DFT results

Cd1 Cu1 Ga2 La1 (I-4m2) / PBEsol / second-order elastic constant C33: 127.6 GPa / second-order elastic constant C44: 52.14 GPa / direction-averaged Drude plasma frequency: 5.296 eV / ωp (basal plane): 4.925 eV / unscreened plasma frequency along c: 5.971 eV / directionally averaged resistivity–mean free path product: 13.90 10⁻¹⁶ Ω m²
Cl6 Rb3 Sc1 (R-3) / PBEsol / second-order elastic constant C33: 19.20 GPa / second-order elastic constant C44: 4.81 GPa / highest Γ-point phonon frequency of the simulation cell: 284.5 cm⁻¹ / isotropic Poisson ratio (VRH): 0.360 / longitudinal acoustic velocity (polycrystalline average): 2.876 km/s / S-wave velocity of the polycrystalline material: 1.344 km/s
Cu1 Na2 O2 Rb1 (I4/mmm) / PBEsol / second-order elastic constant C33: 52.60 GPa / second-order elastic constant C44: 1.28 GPa / isotropic Poisson ratio (VRH): 0.406
Pt1 S4 Se2 Zr2 (P3m1) / rVV10 / second-order elastic constant C33: 41.35 GPa / second-order elastic constant C44: 12.60 GPa / isotropic Poisson ratio (VRH): 0.242